Simulation summary

Pb2SnSTe2 in Imm2 by PET-OMat-S (machine-learned potential) → volume per atom 32 Å³/atom